We ran r²SCAN on MnLiCl3 (C2/m, No. 12) and found that its computed electronic band gap is 3.43 eV. We ran r²SCAN+rVV10 on Ta3Se2S4 (C2/m) and found that its magnetic moment is 0.00 μB/atom. When La5N4H (C2/m, No. 12) is calculated with r²SCAN+rVV10, the magnetic moment is 0.00 μB/atom. When ordered ZnTe0.25Se0.75 (I-42m, No. 121) (bands: hse06, direction: fastest, kelvin: 300, field: 100, length: 50) is calculated with ensemble Monte Carlo (on r²SCAN's valleys corrected by HSE06), the electron ⟨v⟩ over the first 50 nm travelled at F = 100 kV/cm is 3.47 10⁷ cm/s and the electron mobility parallel to the electric field (Monte Carlo) is 950 cm²/Vs.